compound, system, functional, remark, result
CH3CH2I* → CH2CH2I* + H* on Cp-precovered Ru(0001) (1.9 Cp/nm²), cell cross-section 1.59 nm^2, harmonic transition-state theory on optB88-vdW//rev-vdW-DF2, "the same calculation in rev-vdW-DF2 missed its lab check on clean surfaces' barriers; any barrier to entering the layer is left out; the saddle is mainly another motion than the bond's breaking; may be too fast, as any rise to the separated fragments isn't counted; a reactant or product has no intact minimum; further bonds break past the saddle", "log10 of the reaction probability per collision from the gas (300 °C, if the layer doesn't block it) 0.0"
reaction AlH3(N(CH3)3)* → AlH2(N(CH3)3)* + H* on Mo(110) precovered with 2.3 acac per nm², "1.75 nm² cell, acac: acetylacetonate", harmonic transition-state theory on optB88-vdW//rev-vdW-DF2, "the same calculation in rev-vdW-DF2 missed its lab check on clean surfaces' barriers; the layer has a lower arrangement that the search missed; may be too fast, as any rise to the separated fragments isn't counted", "log10 of the reaction probability per collision from the gas (300 °C, if the layer doesn't block it) 0.0"
CH3OH* → CH3O* + H* on Ir(111) precovered with 2.9 PF3/nm², cell cross-section 1.03 nm^2, harmonic transition-state theory on optB88-vdW//rev-vdW-DF2, the same calculation in rev-vdW-DF2 missed its lab check on clean surfaces' barriers; any barrier to entering the layer is left out, "log10 of the reaction probability per collision from the gas (300 °C, if the layer doesn't block it) -3.4"
reaction Rh(acac)(cod)* → Rh(cod)* + acac* on Rh(111) precovered with 23.5 B per nm², "1.57 nm² cell, acac: acetylacetonate, cod: 1,5-cyclooctadiene", harmonic transition-state theory on r²SCAN+rVV10//rev-vdW-DF2, "the same calculation in rev-vdW-DF2 missed its lab check on clean surfaces' barriers; the layer has a lower arrangement that the search missed; the barrier may be far too high, as the path may not begin at the reactant's lowest pose; the saddle has no imaginary mode on a rigid slab; the surface itself rearranges; the search may have missed a lower arrangement of the layer; DFT didn't follow the whole path; the saddle is mainly another motion than the bond's breaking; the slab's lower magnetic state isn't used; may be too fast, as any rise to the separated fragments isn't counted", log10 of the reaction probability per collision from the gas (300 °C) 0.0